Calculated properties

Crystal & Functional & E − E_quartz [kJ/mol per T] \\
\hline
ATO-framework SiO₂ at T = 341 K and P = 2 bar & PBE-D3(BJ) & 8.5 \\
CAN-type AlPO4 at 365 K and 8 bar & PBE-D3(BJ) & 10.4 \\